First-principles data

* OH-terminated β-Ga2O3(010) (5.8 terminal and 5.8 bridging groups per nm²) with 0.7 HCl adsorbed per nm², 1.37 nm² cell: r2SCAN+rVV10 (remark: from a provisional projection) mean ICOHP for H-O pairs where the added H binds to 1 O -9.22 eV, mean hydrogen–oxygen bond order (ICOBI) for added hydrogen bound to 1 O 0.76
* restructured clean m-HfO2(001) after adsorption of 17.1 HF molecules per nm², 1.05 nm² cell: r2SCAN+rVV10 (remark: a rebuilt layer, which a real surface needn't reach; from a provisional projection) mean ICOHP for H-O pairs where the added H binds to 1 O -9.21 eV, mean hydrogen–oxygen bond order (ICOBI) for added hydrogen bound to 1 O 0.74
* (10-10)-oriented wurtzite ZnO with 4.5 HF/nm² adsorbed on a previously adsorbate-free surface, 1.34 nm² cell: r2SCAN+rVV10 (remark: a rebuilt layer, which a real surface needn't reach; from a provisional projection) mean ICOHP for H-O pairs where the added H binds to 1 O -9.01 eV, mean hydrogen–oxygen bond order (ICOBI) for added hydrogen bound to 1 O 0.71
* HCl-modified hydroxylated α-quartz SiO2(0001), starting from 9.7 geminal silanols per nm² and adsorbing 4.2 HCl per nm², 1.44 nm² cell: r2SCAN+rVV10 (remark: from a provisional projection) mean ICOHP for H-O pairs where the added H binds to 1 O -7.95 eV, mean hydrogen–oxygen bond order (ICOBI) for added hydrogen bound to 1 O 0.61
* initially clean rutile TiO2(110) with 2.6 adsorbed HCl molecules per nm², 1.15 nm² cell: r2SCAN+rVV10 (remark: from a provisional projection; sensitive to the slab's thickness) mean ICOHP for H-O pairs where the added H binds to 1 O -9.20 eV, mean hydrogen–oxygen bond order (ICOBI) for added hydrogen bound to 1 O 0.74
* (111)-oriented bixbyite-phase Y2O3 with HF adsorbed on its previously bare surface at an areal density of 9.3 nm⁻², 1.94 nm² cell: r2SCAN+rVV10 (remark: a rebuilt layer, which a real surface needn't reach; from a provisional projection) mean ICOHP for H-O pairs where the added H binds to 1 O -9.25 eV, mean hydrogen–oxygen bond order (ICOBI) for added hydrogen bound to 1 O 0.76